Calculated properties

Q: What does HSE06+D3 give for Al2SnI2Br4 [P1]?
A: The alloy formation enthalpy from the R3 parent compounds Al2SnI6 and Al2SnBr6 is -0.139 meV per atom.

Q: What does Hartree-Fock give for Al2SnIBr5 [P1] (remark: doubtful: it includes the strain energy of another functional's geometry)?
A: The alloy formation enthalpy from the R3 parent compounds Al2SnI6 and Al2SnBr6 is -4.318 meV per atom.